DFT results

Q: What does an optimally tuned hybrid (PBE-based) give for NaB3 (space group P4/mbm)?
A: The theoretical Eg,dir − Eg,fund (OT hybrid functional) is 0.00 eV, the tuned short-range Hartree–Fock exchange fraction is 26.5 % and the spread Ω of the Wannier function used in the optimal tuning is 2.09 Å².